At the r2SCAN+U level, RbMn(PO4)2 in P-1 shows a distance between the nearest phosphorus and oxygen atoms of 1.50 angstrom, a distance between the nearest manganese and oxygen atoms of 1.88 angstrom and a distance between the nearest rubidium and oxygen atoms of 2.95 angstrom.
According to DFT-r2SCAN, Cu5F8 in C2/m has a distance between the nearest copper and fluorine atoms of 1.93 angstrom.
At the DFT-r2SCAN level, YZrZn17 in R3m shows a Zn–Zn nearest-neighbor distance of 2.49 angstrom, a distance between the nearest zirconium and zinc atoms of 2.94 angstrom and a distance between the nearest yttrium and zinc atoms of 3.07 angstrom.
At the DFT-r2SCAN level, LiV3Co4Sb4 in I-42m shows a distance between the nearest vanadium and cobalt atoms of 2.42 angstrom, a distance between the nearest cobalt and antimony atoms of 2.43 angstrom and a distance between the nearest lithium and cobalt atoms of 2.65 angstrom.
According to DFT-r2SCAN, gallium niobate (GaNbO4) in I41md has a distance between the nearest niobium and oxygen atoms of 1.92 angstrom and a distance between the nearest gallium and oxygen atoms of 1.96 angstrom.
At the DFT-r2SCAN level, Ta4Nb4Ru in I4/mmm shows a distance between the nearest tantalum and ruthenium atoms of 2.78 angstrom and a distance between the nearest tantalum and niobium atoms of 2.82 angstrom.
At the DFT-r2SCAN level, RbNaCu2F6 in P4/mmm shows a distance between the nearest copper and fluorine atoms of 1.95 angstrom, a distance between the nearest sodium and fluorine atoms of 2.74 angstrom and a distance between the nearest rubidium and fluorine atoms of 2.83 angstrom.
According to DFT-r2SCAN, ordered CaZn2In0.5Al1.5 in P-4m2 has a distance between the nearest zinc and aluminum atoms of 2.48 angstrom, a distance between the nearest zinc and indium atoms of 2.69 angstrom and a distance between the nearest calcium and aluminum atoms of 3.25 angstrom.
According to DFT-r2SCAN, RhPt2Au in P4/mmm has a distance between the nearest rhodium and platinum atoms of 2.73 angstrom and an Au–Au nearest-neighbor distance of 2.79 angstrom.
According to DFT-r2SCAN, BaAgAl3 in I4mm has a distance between the nearest silver and aluminum atoms of 2.69 angstrom, an Al–Al nearest-neighbor distance of 2.73 angstrom and a distance between the nearest barium and aluminum atoms of 3.44 angstrom.
According to r2SCAN+rVV10, Co2VS3 in P21/m has a distance between the nearest cobalt and sulfur atoms of 2.21 angstrom and a distance between the nearest vanadium and sulfur atoms of 2.28 angstrom.
According to DFT-r2SCAN, La2Pd3AuSn4 in P-4m2 has a distance between the nearest palladium and tin atoms of 2.61 angstrom, a distance between the nearest gold and tin atoms of 2.72 angstrom and a distance between the nearest lanthanum and tin atoms of 3.48 angstrom.
At the DFT-r2SCAN level, La5In in P-62m shows a La–La nearest-neighbor distance of 3.32 angstrom and a distance between the nearest lanthanum and indium atoms of 3.51 angstrom.
At the DFT-r2SCAN level, Chevrel-phase HgMo6S8 shows a distance between the nearest mercury and sulfur atoms of 2.41 angstrom and a distance between the nearest molybdenum and sulfur atoms of 2.41 angstrom.
At the DFT-r2SCAN level, Ti3Ga2Al in C2/c shows a distance between the nearest titanium and aluminum atoms of 2.66 angstrom and a distance between the nearest titanium and gallium atoms of 2.69 angstrom.
At the r2SCAN+U+rVV10 level, LiTi2Cl6 in C2/m shows a distance between the nearest titanium and chlorine atoms of 2.45 angstrom and a distance between the nearest lithium and chlorine atoms of 2.48 angstrom.
At the DFT-r2SCAN level, MgPt2Ag in I4/mmm shows a distance between the nearest magnesium and platinum atoms of 2.81 angstrom and a distance between the nearest platinum and silver atoms of 2.81 angstrom.
According to DFT-r2SCAN, HfNb2Ge in Cmcm has a Nb–Nb nearest-neighbor distance of 2.72 angstrom, a distance between the nearest niobium and germanium atoms of 2.75 angstrom and a distance between the nearest hafnium and germanium atoms of 2.77 angstrom.
At the DFT-r2SCAN level, Ni6IrZn2 in C2/m shows a distance between the nearest nickel and zinc atoms of 2.42 angstrom, a Ni–Ni nearest-neighbor distance of 2.49 angstrom and a distance between the nearest nickel and iridium atoms of 2.51 angstrom.
At the r2SCAN+rVV10 level, Rb2LiGdI6 in Fm-3m shows a distance between the nearest lithium and iodine atoms of 2.91 angstrom, a distance between the nearest gadolinium and iodine atoms of 3.01 angstrom and a distance between the nearest rubidium and iodine atoms of 4.19 angstrom.
At the r2SCAN+rVV10 level, C12H12N2O7 in P21212 shows a distance between the nearest hydrogen and oxygen atoms of 0.99 angstrom, a distance between the nearest hydrogen and nitrogen atoms of 1.04 angstrom, a distance between the nearest carbon and hydrogen atoms of 1.08 angstrom, a distance between the nearest carbon and oxygen atoms of 1.23 angstrom and a C–C nearest-neighbor distance of 1.36 angstrom.
According to DFT-r2SCAN, Zr3AlCN in P-3m1 has a distance between the nearest zirconium and carbon atoms of 2.25 angstrom, a distance between the nearest zirconium and nitrogen atoms of 2.29 angstrom and a distance between the nearest zirconium and aluminum atoms of 2.98 angstrom.
At the DFT-r2SCAN level, CaCu2Sn2 in C2/m shows a Cu–Cu nearest-neighbor distance of 2.52 angstrom, a distance between the nearest copper and tin atoms of 2.60 angstrom and a distance between the nearest calcium and copper atoms of 3.12 angstrom.
According to DFT-r2SCAN, La3Cu2Zn2As4 in P-3m1 has a distance between the nearest copper and arsenic atoms of 2.41 angstrom, a distance between the nearest zinc and arsenic atoms of 2.49 angstrom, a distance between the nearest lanthanum and arsenic atoms of 3.13 angstrom and a distance between the nearest lanthanum and copper atoms of 3.21 angstrom.